With PBE, we obtain for the Li<sub>2</sub>ClBr(11-20) surface in P3m1 (4.0 Å thin film) (remark: doubtful: it includes the strain energy of another functional's geometry) a surface energy of 0.15 J/m2.
With LDA, we obtain for Ti<sub>5</sub>V<sub>3</sub>Si<sub>8</sub> in Cmmm a density of states within about 0.4 eV of the Fermi level of 0.690 states/eV per atom.
Calculations on a neutral Ta-on-Nb antisite in Ta3Nb2C5 in C2/m (30-atom cell, from the pure elements) with r²SCAN (remark: doubtful: it includes the strain energy of another functional's geometry) yield a defect formation energy of -0.25 eV.
With WC, we obtain for the 2H-silver(0001) surface (4.8 Å thin film) a calculated band gap of 0.00 eV. When bulk Ag (Fm-3m) is measured, the band gap is 0 eV (a metal, no gap).